Simulation summary

* lanthanum gold scandium oxide LaAu<sub>3</sub>Sc<sub>4</sub>O<sub>12</sub> (#204): DFT (r2SCAN) upper limit of the phonon spectrum 651 cm^-1, maximum ω<sub>LO</sub>(Γ) 651 cm^-1, average phonon frequency ⟨ω⟩ 347 cm^-1, Debye temperature from the first moment of the phonon density of states 666 K, largest phonon DOS gap 29 cm^-1, ZPVE 64.6 meV atom⁻¹
* Rb2PdI2Br4 (I4/mmm): r2SCAN+rVV10 upper limit of the phonon spectrum 263 cm^-1, maximum ω<sub>LO</sub>(Γ) 263 cm^-1, average phonon frequency ⟨ω⟩ 90 cm^-1, Debye temperature from the first moment of the phonon density of states 172 K, largest phonon DOS gap 60 cm^-1, ZPVE 16.7 meV atom⁻¹
* ZnNi(CN)<sub>4</sub> (#132): DFT (r2SCAN) upper limit of the phonon spectrum 2275 cm^-1
* Ca2Ti7O16 (R-3): DFT (r2SCAN) upper limit of the phonon spectrum 816 cm^-1, average phonon frequency ⟨ω⟩ 388 cm^-1, Debye temperature from the first moment of the phonon density of states 744 K, largest phonon DOS gap 16 cm^-1, ZPVE 72.2 meV atom⁻¹, specific heat capacity at constant volume c<sub>V</sub> (T = 298 K) 0.687 J/(g K)
* Sr2RhF7 (P21/c): DFT (r2SCAN) upper limit of the phonon spectrum 574 cm^-1, maximum ω<sub>LO</sub>(Γ) 574 cm^-1, average phonon frequency ⟨ω⟩ 258 cm^-1, Debye temperature from the first moment of the phonon density of states 495 K, largest phonon DOS gap 52 cm^-1, ZPVE 48.0 meV atom⁻¹
* orthorhombic CsAgCl<sub>2</sub>: r2SCAN+rVV10 upper limit of the phonon spectrum 224 cm^-1, maximum ω<sub>LO</sub>(Γ) 224 cm^-1, average phonon frequency ⟨ω⟩ 102 cm^-1, Debye temperature from the first moment of the phonon density of states 195 K, largest phonon DOS gap 0 cm^-1, ZPVE 18.9 meV atom⁻¹
* AuCrS2 (R-3m): DFT (r2SCAN) upper limit of the phonon spectrum 426 cm^-1, average phonon frequency ⟨ω⟩ 232 cm^-1, Debye temperature from the first moment of the phonon density of states 445 K, largest phonon DOS gap 22 cm^-1, ZPVE 43.1 meV atom⁻¹, specific heat capacity at constant volume c<sub>V</sub> (T = 298 K) 0.281 J/(g K)
* ZnInGaTe<sub>2</sub>Se<sub>2</sub> (#5): r2SCAN+rVV10 upper limit of the phonon spectrum 250 cm^-1, maximum ω<sub>LO</sub>(Γ) 250 cm^-1, average phonon frequency ⟨ω⟩ 134 cm^-1, Debye temperature from the first moment of the phonon density of states 258 K, largest phonon DOS gap 0 cm^-1, ZPVE 25.0 meV atom⁻¹
* Ni3Ti-type TiPd<sub>3</sub>: DFT (r2SCAN) upper limit of the phonon spectrum 239 cm^-1, average phonon frequency ⟨ω⟩ 156 cm^-1, Debye temperature from the first moment of the phonon density of states 299 K, largest phonon DOS gap 0 cm^-1, ZPVE 29.0 meV atom⁻¹, specific heat capacity at constant volume c<sub>V</sub> (T = 298 K) 0.258 J/(g K)
* silver aluminum sulfide AgAlS<sub>2</sub> (#166): DFT (r2SCAN) upper limit of the phonon spectrum 497 cm^-1, maximum ω<sub>LO</sub>(Γ) 497 cm^-1, average phonon frequency ⟨ω⟩ 234 cm^-1, Debye temperature from the first moment of the phonon density of states 449 K, largest phonon DOS gap 0 cm^-1, ZPVE 43.5 meV atom⁻¹
* strontium bismuth oxide Sr<sub>4</sub>Bi<sub>6</sub>O<sub>19</sub> (#197): DFT (r2SCAN) upper limit of the phonon spectrum 668 cm^-1, average phonon frequency ⟨ω⟩ 306 cm^-1, Debye temperature from the first moment of the phonon density of states 586 K, largest phonon DOS gap 26 cm^-1, ZPVE 56.8 meV atom⁻¹, specific heat capacity at constant volume c<sub>V</sub> (T = 298 K) 0.306 J/(g K)
* BaGeO<sub>3</sub> (#19): DFT (r2SCAN) upper limit of the phonon spectrum 840 cm^-1, maximum ω<sub>LO</sub>(Γ) 840 cm^-1, average phonon frequency ⟨ω⟩ 331 cm^-1, Debye temperature from the first moment of the phonon density of states 635 K, largest phonon DOS gap 109 cm^-1, ZPVE 61.6 meV atom⁻¹
* pyrochlore Nd<sub>2</sub>Sn<sub>2</sub>O<sub>7</sub>: DFT (r2SCAN) upper limit of the phonon spectrum 725 cm^-1, average phonon frequency ⟨ω⟩ 336 cm^-1, Debye temperature from the first moment of the phonon density of states 645 K, largest phonon DOS gap 29 cm^-1, ZPVE 62.5 meV atom⁻¹, specific heat capacity at constant volume c<sub>V</sub> (T = 298 K) 0.338 J/(g K)
* magnesium vanadium oxide MgV<sub>8</sub>O<sub>20</sub> (#6): r2SCAN+U+rVV10 (remark: may be too low, without LO-TO splitting) upper limit of the phonon spectrum 1088 cm^-1
* Y<sub>2</sub>Co(SO<sub>4</sub>)<sub>2</sub>(TeO<sub>3</sub>)<sub>2</sub> (#2): r2SCAN+U upper limit of the phonon spectrum 1204 cm^-1, maximum ω<sub>LO</sub>(Γ) 1202 cm^-1, average phonon frequency ⟨ω⟩ 426 cm^-1, Debye temperature from the first moment of the phonon density of states 818 K, largest phonon DOS gap 221 cm^-1, ZPVE 79.3 meV atom⁻¹
* CaMg<sub>2</sub>(PO<sub>4</sub>)<sub>2</sub> (#147): DFT (r2SCAN) upper limit of the phonon spectrum 1267 cm^-1, maximum ω<sub>LO</sub>(Γ) 1267 cm^-1, average phonon frequency ⟨ω⟩ 482 cm^-1, Debye temperature from the first moment of the phonon density of states 925 K, largest phonon DOS gap 277 cm^-1, ZPVE 89.6 meV atom⁻¹